Relaxed structures from a DFT study of Si on Mo's site beside a vacancy of S in free-standing monolayer 2H-MoS2

They can include metastable forms and reference structures, such as a clean host or a free molecule. Learned potentials proposed many of the starting structures, and made any amorphous part.

A slab (Mo35S71Si, charge +2), relaxed in r2SCAN+rVV10:
107
Lattice="19.0338 0 0 -9.5169 16.4837 0 0 0 19" pbc="T T F"
S 6.337 1.844 7.943
S 9.517 1.833 7.939
S 12.696 1.844 7.943
S -1.606 4.629 7.902
S 1.606 4.629 7.903
S 4.769 4.598 7.942
S 7.934 4.575 7.939
S 11.1 4.575 7.939
S 14.264 4.598 7.942
S 0 7.334 7.948
S 6.348 7.321 7.937
S 9.517 7.309 7.937
S 12.686 7.322 7.937
S -3.185 7.357 7.937
S 3.185 7.357 7.937
S 7.923 10.037 7.938
S 11.11 10.037 7.938
S -4.756 10.071 7.936
S -1.586 10.084 7.94
S 1.586 10.084 7.94
S 4.756 10.071 7.936
S 9.517 12.731 7.925
S -6.342 12.784 7.932
S -3.177 12.824 7.944
S 0 12.83 7.941
S 3.176 12.824 7.944
S 6.341 12.784 7.931
S -4.751 15.565 7.942
S -1.588 15.576 7.942
S 1.588 15.576 7.942
S 4.751 15.565 7.941
S 3.133 1.855 7.963
S 15.9 1.855 7.963
S -7.912 15.554 7.951
S 7.913 15.553 7.951
Mo 6.341 0.007 9.499
Mo 9.517 0.006 9.498
Mo 12.693 0.006 9.499
S 0 1.401 9.508
Mo 7.931 2.748 9.498
Mo 11.103 2.748 9.498
Mo 4.753 2.77 9.5
Mo 14.28 2.769 9.499
Mo -1.617 2.941 9.501
Mo 1.617 2.94 9.502
Mo -3.192 5.536 9.499
Mo 0 5.486 9.5
Mo 3.192 5.536 9.499
Mo 6.351 5.498 9.499
Mo 9.517 5.487 9.498
Mo 12.682 5.498 9.498
Mo 4.766 8.249 9.498
Mo 7.931 8.219 9.498
Mo 11.102 8.219 9.498
Mo 14.267 8.249 9.498
Mo -1.593 8.256 9.499
Mo 1.593 8.256 9.499
Mo 9.517 10.93 9.499
Mo -3.175 10.99 9.498
Mo 0 10.998 9.498
Mo 3.175 10.99 9.498
Mo 6.339 10.965 9.499
Mo 12.694 10.965 9.499
Mo 7.934 13.626 9.501
Mo 11.1 13.626 9.501
Mo -4.772 13.73 9.499
Mo -1.588 13.743 9.499
Mo 1.588 13.743 9.498
Mo 4.772 13.73 9.499
Si 9.517 15.689 9.504
Mo -6.312 16.479 9.501
Mo 6.312 16.479 9.501
S 3.135 1.856 11.039
S 15.899 1.856 11.038
S 0 7.335 11.05
S 6.339 1.845 11.055
S 9.517 1.833 11.057
S 12.695 1.844 11.055
S -1.608 4.631 11.097
S 1.607 4.631 11.098
S 4.77 4.599 11.056
S 7.934 4.575 11.057
S 11.1 4.575 11.057
S 14.263 4.598 11.056
S 6.348 7.322 11.059
S 9.517 7.308 11.059
S 12.686 7.322 11.059
S -3.185 7.357 11.06
S 3.185 7.357 11.06
S 7.923 10.036 11.059
S 11.11 10.036 11.059
S -4.756 10.07 11.061
S -1.586 10.084 11.057
S 1.585 10.084 11.057
S 4.756 10.07 11.061
S 9.517 12.729 11.076
S -6.341 12.782 11.068
S -3.176 12.823 11.054
S 0 12.829 11.055
S 3.176 12.823 11.053
S 6.34 12.782 11.068
S -7.91 15.551 11.054
S -4.749 15.565 11.059
S -1.588 15.575 11.055
S 1.587 15.575 11.055
S 4.749 15.565 11.058
S 7.91 15.551 11.054

A slab (Mo35S71Si, charge +2, net moment 2 μB), relaxed in r2SCAN+rVV10:
107
Lattice="19.0338 0 0 -9.5169 16.4837 0 0 0 19" pbc="T T F"
S 7.922 10.037 7.947
S 11.111 10.037 7.947
S 9.516 12.735 7.903
S -6.331 12.778 7.923
S 6.329 12.778 7.924
S -7.879 15.544 7.883
S 7.877 15.543 7.884
S -4.727 15.562 7.94
S 4.726 15.562 7.94
S 6.354 1.848 7.965
S 9.516 1.836 7.965
S 12.678 1.848 7.965
S 3.185 1.864 7.959
S 15.847 1.864 7.96
S -1.621 4.595 7.964
S 1.62 4.595 7.964
S 4.771 4.602 7.981
S 7.935 4.581 7.97
S 11.098 4.581 7.971
S 14.261 4.602 7.982
S -3.184 7.344 7.966
S -0.001 7.316 7.982
S 3.183 7.344 7.966
S 6.347 7.321 7.966
S 9.516 7.312 7.963
S 12.685 7.32 7.966
S -4.754 10.063 7.952
S -1.585 10.071 7.96
S 1.584 10.071 7.96
S 4.753 10.063 7.952
S -3.169 12.814 7.952
S -0.001 12.82 7.956
S 3.167 12.814 7.952
S -1.58 15.571 7.956
S 1.579 15.571 7.956
S -0.001 1.465 9.147
Si 9.516 15.749 9.372
Mo 3.223 0.003 9.478
Mo 6.353 0.004 9.51
Mo 9.516 -0.001 9.517
Mo 12.679 0.004 9.511
Mo 15.809 0.003 9.479
Mo 7.938 2.749 9.525
Mo 11.095 2.749 9.525
Mo 4.772 2.758 9.528
Mo 14.26 2.758 9.528
Mo 1.695 2.87 9.548
Mo 17.338 2.871 9.549
Mo -3.194 5.538 9.541
Mo -0.001 5.475 9.532
Mo 3.193 5.538 9.541
Mo 6.356 5.502 9.531
Mo 9.516 5.492 9.527
Mo 12.677 5.502 9.531
Mo -1.593 8.249 9.523
Mo 1.592 8.249 9.523
Mo 4.764 8.25 9.522
Mo 7.931 8.229 9.518
Mo 11.101 8.229 9.518
Mo 14.268 8.25 9.522
Mo 9.516 10.948 9.495
Mo -3.174 10.987 9.511
Mo -0.001 10.99 9.514
Mo 3.173 10.987 9.511
Mo 6.34 10.971 9.503
Mo 12.692 10.971 9.503
Mo 7.929 13.648 9.465
Mo 11.103 13.648 9.465
Mo -4.769 13.728 9.495
Mo -1.587 13.737 9.509
Mo 1.585 13.737 9.509
Mo 4.767 13.728 9.496
S 9.516 12.77 11.047
S -7.955 15.6 10.972
S 7.954 15.6 10.973
S 3.18 1.821 11.071
S 6.356 1.831 11.076
S 9.516 1.826 11.08
S 12.677 1.831 11.077
S 15.853 1.822 11.071
S -1.608 4.618 11.117
S 1.607 4.617 11.116
S 4.776 4.595 11.084
S 7.937 4.578 11.086
S 11.095 4.578 11.086
S 14.256 4.595 11.085
S -0.001 7.328 11.07
S 6.351 7.332 11.082
S 9.516 7.322 11.08
S 12.682 7.332 11.083
S -3.186 7.362 11.09
S 3.185 7.362 11.09
S -4.762 10.081 11.073
S -1.588 10.083 11.072
S 1.586 10.083 11.072
S 4.761 10.081 11.073
S 7.928 10.059 11.065
S 11.104 10.059 11.065
S -6.356 12.806 11.053
S -3.181 12.822 11.059
S -0.001 12.824 11.066
S 3.179 12.822 11.059
S 6.355 12.806 11.053
S -4.756 15.559 11.051
S -1.587 15.565 11.069
S 1.585 15.565 11.069
S 4.754 15.559 11.052

A slab (Mo35S71Si, charge +2, net moment 4 μB), relaxed in r2SCAN+rVV10:
107
Lattice="19.0338 0 0 -9.5169 16.4837 0 0 0 19" pbc="T T F"
S 3.218 1.814 7.924
S 6.366 1.834 7.941
S 9.516 1.829 7.936
S 12.666 1.834 7.941
S 15.815 1.813 7.924
S -1.613 4.618 7.914
S 1.612 4.618 7.915
S 4.777 4.599 7.947
S 7.939 4.579 7.941
S 11.093 4.579 7.941
S 14.256 4.599 7.947
S 6.349 7.328 7.94
S 9.516 7.322 7.939
S 12.684 7.328 7.94
S -3.19 7.355 7.936
S 3.188 7.356 7.936
S -4.76 10.077 7.938
S -1.585 10.077 7.941
S 1.584 10.077 7.941
S 4.759 10.077 7.938
S 7.927 10.053 7.942
S 11.105 10.052 7.942
S -6.343 12.797 7.935
S -3.172 12.814 7.944
S -0.001 12.822 7.941
S 3.171 12.814 7.944
S 6.342 12.797 7.935
S 9.516 12.766 7.933
S -4.73 15.55 7.939
S 4.728 15.55 7.94
S -1.579 15.563 7.941
S 1.578 15.563 7.941
S -0.001 7.33 7.958
S -7.92 15.584 7.959
S 7.919 15.584 7.96
Mo 9.516 0.003 9.499
S -0.001 1.554 9.505
Mo 7.942 2.744 9.499
Mo 11.09 2.744 9.499
Mo 4.792 2.756 9.5
Mo 14.241 2.756 9.5
Mo 1.798 2.885 9.501
Mo 17.234 2.885 9.501
Mo -3.191 5.54 9.5
Mo -0.001 5.484 9.5
Mo 3.19 5.54 9.5
Mo 6.359 5.499 9.499
Mo 9.516 5.5 9.499
Mo 12.674 5.499 9.499
Mo -1.6 8.25 9.499
Mo 1.598 8.25 9.499
Mo 7.93 8.23 9.5
Mo 11.103 8.229 9.5
Mo -4.769 8.258 9.499
Mo 4.768 8.258 9.499
Mo -3.172 10.984 9.5
Mo -0.001 10.995 9.499
Mo 3.17 10.985 9.5
Mo 6.343 10.976 9.5
Mo 9.516 10.959 9.501
Mo 12.69 10.976 9.5
Mo -4.764 13.726 9.5
Mo -1.586 13.732 9.499
Mo 1.585 13.732 9.5
Mo 4.762 13.726 9.5
Mo 7.925 13.659 9.502
Mo 11.108 13.659 9.501
Si 9.517 15.801 9.503
Mo -6.276 16.478 9.501
Mo -3.157 16.48 9.5
Mo 3.156 16.48 9.5
Mo 6.275 16.478 9.502
S -0.001 7.33 11.041
S -7.919 15.583 11.045
S 7.918 15.583 11.045
S 3.219 1.815 11.077
S 6.367 1.834 11.058
S 9.516 1.829 11.062
S 12.666 1.834 11.058
S 15.814 1.815 11.078
S -1.613 4.62 11.086
S 1.612 4.619 11.085
S 4.777 4.599 11.052
S 7.94 4.579 11.057
S 11.093 4.579 11.057
S 14.255 4.599 11.052
S 6.348 7.327 11.059
S 9.516 7.322 11.06
S 12.684 7.327 11.059
S -3.19 7.356 11.063
S 3.188 7.356 11.063
S -4.76 10.077 11.061
S -1.585 10.077 11.058
S 1.583 10.077 11.058
S 4.758 10.077 11.061
S 7.927 10.052 11.059
S 11.106 10.052 11.059
S -6.342 12.796 11.066
S -3.172 12.813 11.055
S -0.001 12.821 11.058
S 3.17 12.813 11.056
S 6.341 12.796 11.066
S 9.516 12.765 11.069
S -4.728 15.55 11.061
S 4.727 15.55 11.061
S -1.579 15.563 11.058
S 1.577 15.563 11.058

A slab (Mo35S71Si), relaxed in r2SCAN+rVV10:
107
Lattice="19.0338 0 0 -9.5169 16.4837 0 0 0 19" pbc="T T F"
S 3.219 1.876 7.946
S 15.815 1.876 7.946
S -6.322 12.787 7.929
S 6.321 12.787 7.929
S 9.517 12.759 7.919
S -7.871 15.553 7.88
S -4.718 15.565 7.941
S 4.718 15.565 7.942
S 7.87 15.553 7.88
S 6.367 1.842 7.971
S 9.517 1.834 7.975
S 12.667 1.842 7.972
S -1.621 4.57 7.974
S 1.621 4.57 7.974
S 4.772 4.605 7.994
S 7.936 4.585 7.982
S 11.098 4.585 7.983
S 14.261 4.605 7.995
S -3.177 7.334 7.978
S 0 7.299 7.99
S 3.177 7.334 7.977
S 6.346 7.326 7.979
S 9.517 7.322 7.978
S 12.688 7.326 7.98
S -4.75 10.063 7.967
S -1.582 10.061 7.972
S 1.582 10.061 7.972
S 4.75 10.063 7.967
S 7.921 10.051 7.961
S 11.112 10.051 7.961
S -3.163 12.81 7.962
S 0 12.811 7.966
S 3.163 12.81 7.962
S -1.574 15.564 7.963
S 1.574 15.564 7.963
S 0 1.511 8.952
Si 9.517 15.799 9.347
Mo 3.239 0.042 9.474
Mo 15.794 0.042 9.475
Mo 1.723 2.815 9.549
Mo 4.792 2.759 9.535
Mo 7.94 2.75 9.535
Mo 11.093 2.75 9.535
Mo 14.241 2.759 9.535
Mo 17.31 2.815 9.55
Mo 0 5.455 9.539
Mo 6.357 5.505 9.543
Mo 9.517 5.497 9.539
Mo 12.676 5.505 9.543
Mo -4.76 8.247 9.536
Mo -1.59 8.237 9.535
Mo 1.59 8.237 9.535
Mo 4.759 8.247 9.535
Mo 7.93 8.24 9.531
Mo 11.104 8.24 9.531
Mo -6.336 10.984 9.515
Mo -3.168 10.983 9.524
Mo 0 10.983 9.526
Mo 3.168 10.983 9.524
Mo 6.336 10.984 9.515
Mo 9.517 10.964 9.506
Mo -4.761 13.731 9.503
Mo -1.583 13.733 9.52
Mo 1.583 13.733 9.52
Mo 4.76 13.731 9.503
Mo 7.913 13.671 9.469
Mo 11.12 13.67 9.469
Mo -3.154 16.477 9.518
Mo 0 16.479 9.526
Mo 3.154 16.477 9.518
Mo -3.183 5.528 9.553
Mo 3.182 5.528 9.553
S -7.971 15.638 10.946
S 7.971 15.638 10.946
S 9.517 12.801 11.043
S 3.213 1.822 11.085
S 6.366 1.824 11.086
S 9.517 1.824 11.089
S 12.667 1.824 11.087
S 15.82 1.822 11.086
S -1.603 4.583 11.12
S 1.603 4.583 11.12
S 4.777 4.593 11.094
S 7.938 4.58 11.097
S 11.095 4.58 11.097
S 14.257 4.593 11.094
S -3.179 7.349 11.104
S 0 7.305 11.081
S 3.179 7.349 11.103
S 6.349 7.337 11.095
S 9.517 7.332 11.091
S 12.684 7.337 11.095
S -4.758 10.082 11.083
S -1.585 10.072 11.085
S 1.584 10.072 11.085
S 4.758 10.082 11.083
S 7.929 10.075 11.075
S 11.105 10.075 11.075
S -6.351 12.823 11.064
S -3.178 12.822 11.069
S 0 12.817 11.078
S 3.178 12.822 11.069
S 6.35 12.823 11.064
S -4.757 15.567 11.057
S -1.583 15.56 11.081
S 1.583 15.56 11.081
S 4.756 15.567 11.057

A slab (Mo35S71Si, net moment 2 μB), relaxed in r2SCAN+rVV10:
107
Lattice="19.0338 0 0 -9.5169 16.4837 0 0 0 19" pbc="T T F"
S 3.217 1.828 7.925
S 6.367 1.831 7.946
S 9.516 1.827 7.947
S 12.666 1.831 7.945
S 15.816 1.825 7.924
S -1.611 4.61 7.912
S 1.612 4.608 7.914
S 7.936 4.579 7.948
S 11.097 4.578 7.948
S 6.347 7.328 7.947
S 9.517 7.321 7.949
S 12.686 7.328 7.947
S -3.182 7.357 7.938
S 3.181 7.356 7.939
S -4.758 10.078 7.946
S -1.584 10.077 7.947
S 1.583 10.077 7.947
S 4.757 10.077 7.946
S 7.925 10.057 7.948
S 11.108 10.057 7.948
S -6.343 12.804 7.939
S -0.001 12.82 7.948
S 3.17 12.817 7.95
S 6.341 12.803 7.938
S 9.516 12.769 7.936
S -4.734 15.558 7.946
S -1.579 15.563 7.946
S 1.577 15.562 7.946
S 4.731 15.556 7.945
S 4.771 4.597 7.955
S 14.263 4.597 7.954
S 0 7.318 7.959
S -3.171 12.818 7.95
S -7.919 15.593 7.961
S 7.917 15.592 7.96
Mo 3.236 0.017 9.502
Mo 15.796 0.014 9.502
S -0.001 1.519 9.498
Mo 4.79 2.749 9.503
Mo 7.94 2.747 9.505
Mo 11.092 2.746 9.505
Mo 14.243 2.748 9.502
Mo 1.769 2.869 9.501
Mo 17.263 2.872 9.499
Mo -3.186 5.546 9.501
Mo 0 5.47 9.501
Mo 3.186 5.546 9.502
Mo 6.355 5.501 9.504
Mo 9.517 5.493 9.505
Mo 12.678 5.501 9.504
Mo -1.594 8.25 9.503
Mo 1.593 8.25 9.503
Mo 7.93 8.235 9.505
Mo 11.103 8.235 9.505
Mo -4.763 8.254 9.504
Mo 4.762 8.253 9.504
Mo -6.34 10.983 9.505
Mo -3.171 10.988 9.505
Mo -0.001 10.99 9.505
Mo 3.17 10.988 9.505
Mo 6.339 10.982 9.505
Mo 9.516 10.958 9.505
Mo -4.762 13.729 9.505
Mo -1.584 13.735 9.505
Mo 1.583 13.735 9.505
Mo 4.76 13.728 9.504
Mo 7.928 13.664 9.503
Mo 11.105 13.665 9.504
Si 9.515 15.797 9.501
Mo -3.155 16.478 9.505
Mo -0.001 16.479 9.505
Mo 3.153 16.477 9.504
S 0 7.316 11.045
S -7.921 15.595 11.042
S 7.918 15.594 11.042
S 3.214 1.829 11.078
S 6.365 1.831 11.063
S 9.516 1.828 11.063
S 12.668 1.831 11.062
S 15.818 1.827 11.077
S -1.61 4.608 11.088
S 1.61 4.607 11.088
S 4.769 4.597 11.051
S 7.935 4.579 11.062
S 11.098 4.578 11.062
S 14.265 4.596 11.05
S 6.347 7.328 11.062
S 9.517 7.321 11.062
S 12.687 7.328 11.062
S -3.181 7.355 11.067
S 3.18 7.355 11.067
S -4.757 10.077 11.064
S -1.584 10.075 11.062
S 1.583 10.075 11.062
S 4.756 10.076 11.064
S 7.925 10.057 11.063
S 11.108 10.057 11.063
S -6.343 12.805 11.071
S -3.172 12.818 11.06
S -0.001 12.819 11.062
S 3.17 12.817 11.06
S 6.342 12.804 11.07
S 9.516 12.77 11.072
S -4.736 15.559 11.062
S -1.58 15.563 11.065
S 1.578 15.563 11.065
S 4.733 15.557 11.062

A slab (Mo35S71Si, charge +1, net moment 1 μB), relaxed in r2SCAN+rVV10:
107
Lattice="19.0338 0 0 -9.5169 16.4837 0 0 0 19" pbc="T T F"
S 3.188 1.866 7.949
S -1.617 4.594 7.948
S 1.617 4.594 7.948
S 7.921 10.04 7.943
S 11.112 10.04 7.943
S -4.752 10.064 7.947
S 4.752 10.064 7.947
S 9.517 12.737 7.903
S -6.329 12.782 7.919
S -3.168 12.816 7.947
S 0 12.82 7.949
S 3.168 12.816 7.947
S 6.329 12.782 7.919
S -7.881 15.548 7.887
S 7.88 15.548 7.888
S -4.729 15.564 7.933
S -1.58 15.57 7.949
S 1.579 15.57 7.949
S 4.728 15.564 7.933
S 6.355 1.845 7.957
S 9.517 1.835 7.958
S 12.678 1.845 7.957
S 15.846 1.865 7.95
S 4.77 4.602 7.973
S 7.935 4.58 7.963
S 11.099 4.58 7.963
S 14.263 4.602 7.973
S -3.181 7.343 7.957
S 0 7.315 7.969
S 3.181 7.344 7.957
S 6.346 7.321 7.958
S 9.517 7.313 7.957
S 12.687 7.321 7.958
S -1.584 10.071 7.952
S 1.583 10.071 7.952
S -0.001 1.46 9.169
Si 9.516 15.744 9.381
Mo 3.224 0.014 9.476
Mo 6.353 0 9.505
Mo 9.517 0 9.511
Mo 12.68 0 9.505
Mo 15.809 0.013 9.476
Mo 7.937 2.749 9.518
Mo 11.097 2.749 9.518
Mo 4.777 2.761 9.519
Mo 14.257 2.761 9.519
Mo 1.693 2.87 9.537
Mo 17.34 2.871 9.537
Mo -3.188 5.536 9.532
Mo 0 5.473 9.521
Mo 3.188 5.537 9.532
Mo 6.355 5.501 9.523
Mo 9.517 5.492 9.52
Mo 12.678 5.501 9.523
Mo -4.763 8.249 9.515
Mo -1.592 8.247 9.515
Mo 1.592 8.247 9.515
Mo 4.763 8.249 9.515
Mo 7.931 8.229 9.512
Mo 11.103 8.229 9.512
Mo 9.517 10.946 9.492
Mo -3.172 10.987 9.506
Mo 0 10.991 9.508
Mo 3.172 10.987 9.506
Mo 6.338 10.974 9.499
Mo 12.695 10.974 9.499
Mo 7.929 13.647 9.465
Mo 11.105 13.647 9.465
Mo -4.767 13.73 9.492
Mo -1.586 13.738 9.505
Mo 1.585 13.738 9.505
Mo 4.766 13.73 9.492
S 9.517 12.769 11.045
S -7.951 15.602 10.974
S 7.95 15.601 10.975
S 3.183 1.828 11.066
S 6.356 1.831 11.071
S 9.517 1.827 11.074
S 12.678 1.831 11.071
S 15.851 1.827 11.066
S -1.605 4.614 11.113
S 1.605 4.614 11.112
S 4.774 4.595 11.077
S 7.937 4.577 11.079
S 11.097 4.577 11.079
S 14.259 4.595 11.077
S 0 7.323 11.064
S 6.349 7.331 11.077
S 9.517 7.322 11.074
S 12.684 7.331 11.077
S -3.183 7.358 11.083
S 3.182 7.358 11.083
S -4.759 10.08 11.067
S -1.586 10.08 11.067
S 1.585 10.08 11.067
S 4.759 10.079 11.067
S 7.927 10.059 11.06
S 11.107 10.059 11.061
S -6.352 12.807 11.053
S -3.179 12.823 11.055
S 0 12.823 11.062
S 3.179 12.823 11.055
S 6.352 12.807 11.053
S -4.755 15.563 11.05
S -1.586 15.566 11.065
S 1.585 15.566 11.065
S 4.754 15.562 11.051

A slab (Mo35S71Si, charge +1, net moment 3 μB), relaxed in r2SCAN+rVV10:
107
Lattice="19.0338 0 0 -9.5169 16.4837 0 0 0 19" pbc="T T F"
S 3.21 1.819 7.926
S 6.365 1.834 7.936
S 9.516 1.828 7.935
S 12.668 1.834 7.937
S 15.822 1.818 7.927
S -1.617 4.621 7.915
S 1.616 4.621 7.916
S 4.773 4.596 7.947
S 7.936 4.578 7.938
S 11.097 4.578 7.938
S 14.26 4.596 7.948
S 6.349 7.327 7.937
S 9.516 7.319 7.937
S 12.684 7.327 7.938
S -3.187 7.359 7.933
S 3.185 7.36 7.932
S -4.76 10.076 7.936
S -1.586 10.078 7.938
S 1.585 10.079 7.938
S 4.759 10.076 7.935
S 7.926 10.053 7.937
S 11.107 10.052 7.937
S -6.347 12.799 7.931
S -3.172 12.816 7.94
S -0.001 12.821 7.938
S 3.171 12.816 7.94
S 6.345 12.799 7.931
S 9.516 12.763 7.925
S -4.731 15.551 7.938
S -1.58 15.565 7.936
S 1.579 15.565 7.936
S 4.73 15.551 7.938
S -0.001 7.324 7.959
S -7.916 15.585 7.954
S 7.914 15.585 7.954
Mo 6.359 0 9.496
Mo 9.516 -0.002 9.495
Mo 12.673 -0.001 9.496
S -0.002 1.532 9.501
Mo 4.787 2.747 9.498
Mo 7.941 2.746 9.495
Mo 11.091 2.746 9.496
Mo 14.245 2.747 9.498
Mo 1.776 2.889 9.5
Mo 17.255 2.891 9.501
Mo -3.197 5.548 9.499
Mo 0 5.474 9.5
Mo 3.196 5.548 9.498
Mo 6.357 5.501 9.496
Mo 9.516 5.492 9.495
Mo 12.676 5.5 9.497
Mo 7.932 8.232 9.495
Mo 11.101 8.232 9.496
Mo -1.596 8.254 9.497
Mo 1.595 8.254 9.497
Mo 4.767 8.255 9.496
Mo 14.266 8.254 9.497
Mo -3.174 10.988 9.496
Mo -0.001 10.992 9.496
Mo 3.173 10.988 9.496
Mo 6.342 10.978 9.496
Mo 9.516 10.953 9.496
Mo 12.691 10.978 9.496
Mo -4.764 13.724 9.496
Mo -1.586 13.735 9.495
Mo 1.584 13.735 9.495
Mo 4.763 13.724 9.496
Mo 7.934 13.66 9.497
Mo 11.099 13.66 9.496
Si 9.516 15.796 9.497
Mo -6.276 16.478 9.498
Mo 6.274 16.477 9.499
S 4.775 4.597 11.048
S 14.258 4.597 11.048
S 0 7.327 11.038
S -7.917 15.584 11.042
S 7.916 15.583 11.043
S 3.212 1.818 11.072
S 6.367 1.834 11.056
S 9.516 1.828 11.056
S 12.666 1.833 11.056
S 15.819 1.817 11.073
S -1.618 4.624 11.085
S 1.618 4.623 11.083
S 7.937 4.578 11.054
S 11.096 4.578 11.054
S 6.35 7.327 11.055
S 9.516 7.319 11.054
S 12.683 7.327 11.055
S -3.187 7.361 11.062
S 3.186 7.361 11.062
S -4.761 10.077 11.056
S -1.586 10.08 11.054
S 1.585 10.08 11.054
S 4.759 10.077 11.056
S 7.926 10.052 11.055
S 11.106 10.053 11.055
S -6.346 12.799 11.061
S -3.172 12.816 11.051
S -0.001 12.822 11.052
S 3.17 12.816 11.051
S 6.345 12.798 11.061
S 9.516 12.763 11.067
S -4.729 15.55 11.056
S 4.728 15.549 11.056
S -1.579 15.565 11.054
S 1.578 15.564 11.054

A slab (Mo35S71Si, charge +2), relaxed in HSE06:
107
Lattice="18.902 0 0 -9.451 16.3696 0 0 0 19" pbc="T T F"
S 9.451 1.822 7.949
S 7.878 4.543 7.95
S 11.024 4.543 7.95
S -1.593 4.606 7.906
S 1.593 4.606 7.906
S 4.734 4.567 7.949
S 14.168 4.567 7.95
S -3.162 7.307 7.947
S 3.162 7.307 7.947
S 6.302 7.269 7.947
S 9.451 7.256 7.948
S 12.6 7.269 7.947
S -4.721 10 7.946
S -1.575 10.018 7.95
S 1.575 10.018 7.95
S 4.721 10 7.946
S 7.867 9.964 7.948
S 11.034 9.964 7.948
S 9.451 12.636 7.933
S -6.294 12.69 7.939
S 6.294 12.69 7.939
S -4.716 15.457 7.948
S 4.716 15.457 7.949
S 3.107 1.845 7.975
S 6.291 1.833 7.952
S 12.611 1.833 7.953
S 15.795 1.845 7.976
S 0 7.293 7.955
S -3.154 12.736 7.953
S 0 12.743 7.951
S 3.154 12.736 7.953
S -7.851 15.436 7.954
S 7.851 15.436 7.955
S -1.577 15.469 7.952
S 1.577 15.469 7.952
Mo 6.295 0.006 9.5
Mo 9.451 0.007 9.5
Mo 12.607 0.006 9.5
S -0.001 1.381 9.501
Mo 7.874 2.729 9.5
Mo 11.028 2.729 9.5
Mo 4.718 2.755 9.5
Mo 14.184 2.756 9.5
Mo -1.581 2.936 9.5
Mo 1.581 2.936 9.5
Mo 9.451 5.447 9.5
Mo -3.167 5.498 9.5
Mo 0 5.46 9.5
Mo 3.167 5.498 9.5
Mo 6.304 5.459 9.5
Mo 12.597 5.459 9.5
Mo -1.581 8.203 9.5
Mo 1.581 8.203 9.5
Mo 4.732 8.192 9.5
Mo 7.875 8.16 9.5
Mo 11.027 8.16 9.5
Mo 14.17 8.192 9.5
Mo -3.153 10.916 9.5
Mo 0 10.925 9.5
Mo 3.153 10.916 9.5
Mo 6.293 10.886 9.5
Mo 9.451 10.851 9.5
Mo 12.609 10.886 9.5
Mo 7.875 13.524 9.5
Mo 11.027 13.523 9.5
Mo -4.739 13.635 9.5
Mo -1.577 13.65 9.5
Mo 1.577 13.65 9.5
Mo 4.739 13.635 9.5
Si 9.451 15.567 9.499
Mo -6.267 16.363 9.5
Mo 6.267 16.363 9.5
S 3.107 1.845 11.024
S 6.291 1.833 11.047
S 12.611 1.833 11.048
S 15.795 1.845 11.024
S 0 7.293 11.045
S -3.154 12.736 11.047
S 0 12.743 11.049
S 3.154 12.736 11.047
S -7.851 15.436 11.045
S 7.851 15.436 11.045
S -1.577 15.469 11.048
S 1.577 15.469 11.049
S 9.451 1.822 11.051
S 7.878 4.543 11.05
S 11.024 4.543 11.051
S -1.593 4.606 11.094
S 1.593 4.606 11.094
S 4.734 4.566 11.05
S 14.168 4.567 11.051
S -3.162 7.307 11.053
S 3.162 7.307 11.053
S 6.302 7.269 11.053
S 9.451 7.256 11.053
S 12.6 7.269 11.053
S -4.721 10 11.054
S -1.575 10.018 11.051
S 1.575 10.017 11.051
S 4.721 10 11.054
S 7.867 9.964 11.052
S 11.034 9.964 11.052
S 9.451 12.637 11.066
S -6.294 12.69 11.061
S 6.294 12.69 11.061
S -4.717 15.457 11.051
S 4.716 15.457 11.052

A slab (Mo35S71Si, charge +2, net moment 2 μB), relaxed in HSE06:
107
Lattice="18.902 0 0 -9.451 16.3696 0 0 0 19" pbc="T T F"
S 9.451 12.637 7.909
S -6.284 12.683 7.931
S 6.284 12.683 7.931
S -7.807 15.421 7.871
S -4.683 15.447 7.94
S 4.683 15.447 7.94
S 7.807 15.421 7.871
S 6.313 1.839 7.977
S 9.451 1.824 7.977
S 12.589 1.839 7.977
S 3.172 1.851 7.973
S 15.73 1.852 7.973
S 7.881 4.55 7.987
S 11.021 4.55 7.987
S -1.616 4.573 7.978
S 1.616 4.573 7.978
S 4.741 4.573 7.996
S 14.161 4.573 7.996
S -3.162 7.294 7.986
S 0 7.265 8.005
S 3.162 7.294 7.986
S 6.303 7.27 7.982
S 9.451 7.261 7.979
S 12.598 7.27 7.982
S -4.719 9.991 7.968
S -1.573 9.999 7.978
S 1.572 9.999 7.978
S 4.719 9.991 7.968
S 7.865 9.964 7.961
S 11.036 9.964 7.961
S -3.144 12.722 7.965
S 0 12.73 7.97
S 3.143 12.722 7.965
S -1.567 15.464 7.97
S 1.567 15.464 7.97
S 0 1.513 8.953
Si 9.451 15.662 9.33
Mo 6.305 0.004 9.515
Mo 9.451 0.004 9.524
Mo 12.597 0.004 9.515
Mo 4.746 2.744 9.537
Mo 7.884 2.729 9.533
Mo 11.018 2.729 9.533
Mo 14.156 2.744 9.537
Mo 6.312 5.464 9.541
Mo 9.451 5.455 9.537
Mo 12.59 5.464 9.541
Mo -1.582 8.191 9.537
Mo 1.582 8.191 9.537
Mo 4.734 8.193 9.534
Mo 7.877 8.171 9.527
Mo 11.025 8.171 9.527
Mo 14.168 8.193 9.534
Mo -3.152 10.91 9.521
Mo 0 10.915 9.525
Mo 3.152 10.91 9.521
Mo 6.295 10.896 9.51
Mo 9.451 10.869 9.5
Mo 12.606 10.896 9.51
Mo 7.88 13.549 9.459
Mo 11.021 13.549 9.459
Mo -4.735 13.633 9.499
Mo -1.575 13.642 9.517
Mo 1.575 13.642 9.517
Mo 4.735 13.633 9.499
Mo -6.235 16.363 9.471
Mo 6.235 16.363 9.471
Mo 1.688 2.872 9.559
Mo 17.213 2.872 9.56
Mo 0 5.436 9.55
Mo -3.175 5.497 9.555
Mo 3.175 5.498 9.555
S -7.911 15.505 10.941
S 7.911 15.505 10.941
S -6.317 12.721 11.049
S 6.317 12.721 11.049
S 9.451 12.684 11.037
S 3.163 1.8 11.065
S 6.314 1.817 11.079
S 9.451 1.813 11.083
S 12.588 1.817 11.079
S 15.739 1.799 11.065
S 7.885 4.545 11.089
S 11.017 4.545 11.089
S -1.604 4.597 11.129
S 1.604 4.597 11.129
S 4.749 4.564 11.092
S 14.153 4.564 11.092
S -3.167 7.313 11.097
S 0 7.281 11.08
S 3.167 7.313 11.097
S 6.309 7.282 11.087
S 9.451 7.272 11.084
S 12.593 7.282 11.087
S -4.73 10.013 11.076
S -1.577 10.015 11.078
S 1.577 10.015 11.078
S 4.73 10.013 11.076
S 7.874 9.99 11.065
S 11.028 9.99 11.065
S -3.16 12.735 11.059
S 0 12.738 11.069
S 3.16 12.735 11.059
S -4.723 15.448 11.05
S 4.723 15.448 11.05
S -1.577 15.46 11.068
S 1.576 15.46 11.068
